Simulation summary

In experiments on bulk GaAs0.5Sb0.5 (alloy, F-43m), the band gap is 0.81 eV.
Q: What does evGW0@r2SCAN give for the chalcopyrite Ga2AsSb(110) surface (film thickness 4.2 Å)?
A: The calculated band gap is 2.75 eV.

Q: What does DFT (r2SCAN) give for Sn substituting for Al (site 2 of 6) in YInAl6N8 [Pm] (1 in 12)?
A: The cell length a is 5.576 Å, the b is 3.250 Å, the length of lattice vector c is 10.80 Å, the mean dopant-site bond length (CN = 4) is 2.088 Å and the ΔV/V (per-atom volumes) is 3.105 %.